Computed values

formula & symmetry & case & theory & remark & result \\
\hline
Co & P6_3/mmc & F interstitial at a prismatic ⟨a⟩ edge dislocation, slip vector 1/3⟨11-20⟩, slip plane (1-100), dislocation line parallel to [0001], linear defect density 1 per 8.2 Å & RPBE & an electronic state is unsure & Löwdin atomic charge of F at the dislocation core -0.58 e \\
aqueous silicon–hydrogen bond oxidation in the Si(SiH3)3–H cluster model of Si with H2SO5 as the oxidizer & - & +3 explicit H2O, [preassociated etchant] = 1 M, one-step oxidation & r2SCAN-D4/SMD//B3LYP-D4 & this method missed its lab check; the change with temperature is unreliable; B3LYP-D4 and ωB97M-V disagree, so the saddle may be misplaced & log10 of the pseudo-first-order Eyring rate constant per bond in s⁻¹ at 80 °C and 1 mol/L preassociated etchant 0.3; log10 of the pseudo-first-order Eyring rate constant per bond in s⁻¹ at 130 °C and 1 mol/L preassociated etchant 0.8 \\
Ge-I & - & Al_i center, [defect] = 1×10²⁰ cm⁻³, q = +1, ignoring scattering from mobile carriers & PBEsol (partly with r2SCAN force constants) + T-matrix and Boltzmann transport & the same calculation in r2SCAN missed its lab check on dopants that give free carriers; from a small supercell, whose images affect the defect strongly; the host's gap nearly or wholly closes in this functional & mean defect-induced phonon scattering rate at 0.5 THz 0.036 ns⁻¹; mean defect-induced phonon scattering rate at 1 THz 0.67 ns⁻¹; mean defect-induced phonon scattering rate at 1.5 THz 17 ns⁻¹; mean defect-induced phonon scattering rate at 2 THz 41 ns⁻¹; mean defect-induced phonon scattering rate at 3 THz 42 ns⁻¹; mean defect-induced phonon scattering rate at 4 THz 250 ns⁻¹ \\
Cl/Si(100)-(2×1) (1 ML, one Cl per dimer atom) & - & C atom (in C2H5; bonded to 2 H and C, and to Si of the surface) of reacted GaEt3 (split into C4H10ClGa (with Cl from the slab, with no bond to the surface) and C2H5 (on Si)), adsorbed at a surface density of 0.85 × 10¹⁴ per cm² & HSE06 ΔSCF on r2SCAN+rVV10 geometries & not checked against measurements; other products may be lower & core-level C 1s binding-energy shift (relative to C bonded to 2 H, C and Ga in gaseous GaEt3) -0.28 eV \\
breakdown of SiF3CH3 already adsorbed on tungsten (110) into CH3* and SiF3* & - & - & harmonic transition-state theory on RPBE//rev-vdW-DF2 & DFT didn't follow the whole path; the reactant is unbound in this method, so this means little & base-10 logarithm of the forward reaction rate constant in s⁻¹ at 200 °C 0.4; base-10 logarithm of the forward reaction rate constant in s⁻¹ at 300 °C 2.1; base-10 logarithm of the forward reaction rate constant in s⁻¹ at 400 °C 3.4 \\
α-quartz SiO2 & P3221 & C on Si's site next to Sn on Si's site, charge +1, spin 1/2, about C1 symmetry, nucleus: Si with 4 O at 1.61 to 1.62 Å, 4.16 Å from the atom with the most spin & HSE06 hybrid DFT & the isotropic part lacks core polarization & smallest-magnitude principal value of the ²⁹Si hyperfine tensor -0.61 MHz; ²⁹Si hyperfine parameter A_2 (principal values ordered by magnitude) -0.62 MHz; largest-magnitude principal component of A(²⁹Si) -1.73 MHz \\
amorphous HfO2 with 6.7 OH per nm² & - & reaction O-H* + Hf(OtBu)4 → O-Hf(OtBu)3* + tBuOH (Hf(OtBu)4 = tetrakis(tert-butoxo)hafnium) at a full inhibitor layer of bis(dimethylamino)dimethylsilane (bound by SiMe2(NMe2)2 + H* → SiC4H12N* + C2H7N; 1.7 per nm²), less one molecule per cell,, 1.19 nm² cell, gas at 10 Pa & transition-state theory on ωB97M-V//r2SCAN+rVV10 & not checked against measurements; one patch of a glass that a learned potential made; with estimated vibrations & log10(k_rev/s⁻¹) at 250 °C 9.1; log10 of the reactive sticking probability at 250 °C -0.3 \\
gas-phase reaction Ga(OEt) → Ga + OEt & - & - & PBE0-D3(BJ) & - & Ga-O bond length to the leaving ligand in the reactant 1.790 angstrom; total Mayer-Wiberg bond order to the leaving ligand 1.01; relaxed bond force constant k_relaxed for the bond that dissociates 279 N/m; Bader charge of the leaving ligand in the reactant -0.68 e; electronic dissociation energy to frozen fragments 397 kJ mol⁻¹ \\